PBEsol+U run on ZnAs2 (P43212), (001) surface, 19.3 Å film finished: valence band maximum below the vacuum level = 4.7 eV
DFT (LDA) run on Ca2AuN (calcium gold nitride) (Cmcm), (110) slab, 6.8-Å-thick slab finished: valence band maximum below the vacuum level = 2.8 eV
DFT (LDA) run on (010) ordered In0.25Al0.75P surface (Cm), 9.8-Å-thick slab finished: valence band maximum below the vacuum level = 5.8 eV
TASK run on CsMgI3 (cesium magnesium iodide) (P6_3/mmc), (10-10) slab, 7.0-Å-thick slab finished: valence band maximum below the vacuum level = 5.6 eV
HISS run on (11-20) ordered GaP0.2As0.6Sb0.2 surface (R3m), 4.0-Å-thick slab finished: valence band maximum below the vacuum level = 5.9 eV
DFT (r2SCAN) run on KTlO2 (potassium thallium oxide) (R-3m), (11-20) slab, 3.4-Å-thick slab finished: valence band maximum below the vacuum level = 4.7 eV
vdW-DF-cx run on RbClF (I4/mmm), (001) surface, 9.2 Å film finished: valence band maximum below the vacuum level = 5.8 eV
HSE06+D3(BJ) run on YBr3 (yttrium bromide) (R-3), ultrathin sheet, 3-layer-thick film finished: valence band maximum below the vacuum level = 8.2 eV
DFT (PBEsol) run on (110) ordered Ge0.75Si0.25 surface (P2_1/m), film thickness: 10.1 Å, termination: H finished: valence band maximum below the vacuum level = 4.6 eV
DFT (r2SCAN) run on PbCd2ZnSe4 (lead cadmium zinc selenide) (Cm), (010) slab, 10.6-Å-thick slab finished: valence band maximum below the vacuum level = 5.3 eV
DFT (r2SCAN) run on MgCdZnS3 (magnesium cadmium zinc sulfide) (Imm2), (010) slab, 7.9-Å-thick slab finished: valence band maximum below the vacuum level = 6.3 eV
HSEsol run on MgGeF4 (P1), ultrathin sheet, 2-layer-thick film finished: valence band maximum below the vacuum level = 7.5 eV